Simulation summary

[ωB97M-V//ωB97X-D3(BJ)] gas-phase dissociation MnMe(CO)2⁺ → MnMe(CO)⁺ + CO (remark: not checked against measurements): 0 K dissociation energy = 0.63 eV
[ωB97M-V//ωB97X-D3(BJ)] gas-phase dissociation MoCp2(NH2)2⁺ (rearranged) → MoCp2(NH2) + NH2⁺ (remark: not checked against measurements): 0 K dissociation energy = 7.16 eV
[ωB97M-V//ωB97X-D3(BJ)] gas-phase dissociation HfI(NMe2)⁻ → HfI⁻ + NMe2 (remark: not checked against measurements): 0 K dissociation energy = 4.07 eV
[ωB97M-V//ωB97X-D3(BJ)] the gas-phase dissociation AlMe2(hfac)⁻ → AlMe(hfac) + CH3⁻, hfac: hexafluoroacetylacetonato (remark: not checked against measurements): 0 K dissociation energy = 4.86 eV
[ωB97M-V//ωB97X-D3(BJ)] gas-phase dissociation ZrF4(PMe3)⁺ → ZrF4 + PMe3⁺ (remark: not checked against measurements): 0 K dissociation energy = 0.17 eV
[ωB97M-V//ωB97X-D3(BJ)] the gas-phase dissociation Ru(CO)4(PMe3)⁺ → Ru(CO)4⁺ + PMe3 (remark: not checked against measurements; far from the other functionals): 0 K dissociation energy = 2.45 eV
[ωB97M-V//ωB97X-D3(BJ)] gas-phase dissociation TaCl4(NHMe)⁻ → TaCl3(NHMe) + Cl⁻ (remark: not checked against measurements): 0 K dissociation energy = 2.47 eV
[ωB97M-V//ωB97X-D3(BJ)] gas-phase dissociation Ru(PhEt)(C4H6)⁺ → Ru(PhEt) + 1,3-C4H6⁺, PhEt: ethylbenzene, ligand: butadiene (remark: not checked against measurements): 0 K dissociation energy = 6.06 eV